Computed values

crystal	system	method	remark	desorption energy of the etch product [eV]
fluorinated m-HfO$_{2}$($\bar{1}$11) with 18.3 F/nm²	reaction Hf(OH)* + 3 F* → Hf vacancy + HfF3(OH)(g) at a top Hf atom (originally bonded to 6 F; already out on the surface, 6.3 Å from its lattice site), in a rebuilt form of the surface, 1.31 nm² cell	rev-vdW-DF2//r2SCAN+rVV10	not checked against measurements; the surface has many rebuilt forms, and lower ones may exist; the surface is metastable, as it has a lower form	2.00